DFT results

## trigonal ditantalum nitride (space group P-3m1), suspended (10-10)-oriented film, 0.71 nm in thickness,, 8 atomic planes, both surfaces truncated at the Ta plane 0.89 Å above the next Ta plane, current in the [0001] direction at 300 K
PBEsol on rescaled r²SCAN geometries results
remark: not checked against measurements; functionals differ widely on its moments
ballistic conductance per width (Fermi level shifted by -0.2 eV): 6.62 G₀/nm
ballistic conductance per width (Fermi level shifted by -0.1 eV): 7.36 G₀/nm
ballistic conductance per width (Fermi level shifted by +0.1 eV): 6.57 G₀/nm
ballistic conductance per width (Fermi level shifted by +0.2 eV): 7.04 G₀/nm

## sixfold-coordinated site on GaF3(01-12), reaction Ga* + 3 F* + 3 Sn(acac)2(g) → Ga vacancy + Ga(acac)3(g) + 3 SnF(acac)(g) at a top Ga atom (originally bonded to 6 F), surface unit cell of 2.01 nm²
rev-vdW-DF2//r²SCAN+rVV10 results
remark: r2SCAN+rVV10 missed its lab check on which materials etch
overall reaction energy per atom removed: 1.94 eV

## α-cristobalite SiO2(101) with 2.4 OSiMe3 and 2.4 OH per nm², C atom (in a molecule with no bond to the surface; bonded to 2 H and 2 C) of intact adsorbed (3-aminopropyl)triethoxysilane, coverage 0.61 per nm²
PBEsol ΔSCF on r²SCAN+rVV10 geometries results
remark: its lab check passed, but had no case like this; one of several forms of this termination
core-level C 1s binding energy (from the vacuum level of the adsorbate-free surface, calibrated to one measured line): 289.71 eV

## a-HfO2/a-InGaZn4O7 stack, O atom (bonded to 1 H at 1.01 Å, 1 Zn at 1.99 Å and 2 Hf at 2.13 to 2.66 Å; bonded to the added H; 0.4 Å into the amorphous HfO2 from the interface) at a Zn vacancy with added H (charge -1; 1.4 Å into the amorphous InGaZn4O7 from the interface) in a stack
HSE06 ΔSCF results
remark: atoms' shifts narrowly missed their lab check; one small model of the interface; includes a wider rearrangement of the stack; the passivant doesn't stay bonded at the defect
core-level O 1s binding-energy shift (relative to the same atom without the defect): 1.35 eV

## GaP (F-43m) with Mg on 3.12% of the Ga sites (7.7×10²⁰ cm⁻³), periodic array of neutral dopants, at the undoped r2SCAN lattice, no spin-orbit coupling
LAK on r²SCAN geometries results
remark: not checked against measurements
shift of the valence band edge on doping (aligned at the host's cores): 0.067 eV
spectral weight kept by the valence band edge: 97 %
share of the valence band edge on Mg: 0.5 %
shift of the conduction band edge on doping (aligned at the host's cores): 0.057 eV
spectral weight kept by the conduction band edge: 97 %
share of the conduction band edge on Mg: 0.3 %

## amorphous In-Ga-Zn oxide (In:Ga:Zn = 3:2:1), mean spectrum of 8 random O atoms, defect-free, quenched sample 2, 1 eV broadening, energy scale calibrated to ZnO's measured peak
LAK with a full core hole on r²SCAN geometries results
remark: such values missed their lab check; a learned potential made the glass
onset of the O K-edge absorption (where the cross-section reaches 0.25 Mb): 531.64 eV
centroid of the O K-edge absorption (over 528 to 548 eV): 538.36 eV
peak energy of the O K-edge absorption (1st of 2 peaks): 534.1 eV
peak energy of the O K-edge absorption (2nd of 2 peaks): 538.1 eV

## 0.5 ML O(3-fold hollow)/W(110)-(2×1), Zn atom (in C2H5Zn; bonded to C, and to 3 W of the surface) of the adsorbed product of the step ZnEt2 → ZnEt* + Et*, areal coverage of 0.88 per square nanometer
PBEsol ΔSCF on r²SCAN+rVV10 geometries results
remark: its lab check passed, but had no case like this; its calibration, in a metal, may not carry over; the product may have lower forms
core-level Zn 2p3/2 binding energy (from the Fermi level, calibrated to one measured line): 1021.35 eV

## non-polar orthorhombic (Pbcn) HfO2 with Al on 3.12% of the cation sites and H on 1.56% of the anion sites, stress-free, one quasi-random Hf31AlO63H cell
r2SCAN results
remark: not checked against measurements
energy relative to the polar Pca21 phase: 17.5 meV per formula unit

## amorphous InGaZnO_x (In/Ga/Zn molar ratio 5/1/3), O atom (bonded to 2 In and 1 Ga; 3.24 Å from the defect) at an O vacancy with one H 3.0 Å away (charge -1; as H on metal; the missing O was bonded to 1 Ga and 2 Zn; the metals nearest to the vacant site are Ga at 1.6 Å, Zn at 1.7 Å, Zn at 2.0 Å, Zn at 3.0 Å and Zn at 3.2 Å)
r2SCAN results
remark: such values missed their lab check; a learned potential made the glass; it may ionize in a larger cell; metals trap two of the electrons, and in HSE06 such forms are almost never as stable as charge +1; the sign means little, as η is near 1
quadrupole coupling C_Q of ¹⁷O: -4.50 MHz
field-gradient asymmetry η: 0.90

## Al(N(CH3)2)(CH3) adsorbed on Al-terminated Al3Ti(110) precovered with 8.6 C per nm², 1.4 nm² surface supercell
rev-vdW-DF2 results
remark: the surface itself rearranges; the layer rearranges into a lower form than its reference; the layer has a lower arrangement that the search missed; may include a further rebuilding of the surface
net Bader charge on the adsorbate: 0.64 e
highest harmonic wavenumber of the adsorbate: 2997 cm-1

## reaction Ru(C6H6)(chd)* → Ru(cyclo[CH2CHCHCHCHCH])(C6H6)* + H* on Ru(0001) precovered with 7.5 CO per nm², 1.59 nm² cell, chd: 1,3-cyclohexadiene
rev-vdW-DF2 results
remark: this method missed its lab check on clean surfaces' barriers; any barrier to entering the layer is left out
energy of the transition state relative to the gas-phase reactant: -1.02 eV

## zinc-blende gallium(III) phosphide, substitutional tantalum on the gallium site (TaGa), M_tot = 0 μ_B at q = +2, M_tot = 1 μ_B at q = +1
HISS + one-dimensional multiphonon theory with HSE06 coupling results
remark: other routes probably dominate; such values missed their lab check badly, and real capture can be far faster
direct multiphonon capture cross-section at 300 K (hole capture at charge +1): 7.6e-20 cm²